Calculated properties

a-SiO2 with 2.1 OSiMe3/nm² and 2.1 OH/nm², etch step (*O)3Si(OSi(CH3)3) + HCl(g) → (*O)3SiCl + Si(CH3)3(OH)(g) (HCl replacing OSi(CH3)3), at the Si atom initially coordinated to four O atoms at 1.59, 1.61, 1.65 and 1.65 Å, breaking the 1.59 Å bond, 1.45 nm² supercell by HSE06-D3(BJ)//r²SCAN+rVV10 (remark: r2SCAN+rVV10 missed its lab check on barriers; a higher saddle may lie on the way; one patch of a glass that a learned potential made; one site of one small amorphous model; the saddle covers only a later part of the step; the saddle covers only part of the step) => E_a,rev (from adsorbed products) 0.88 eV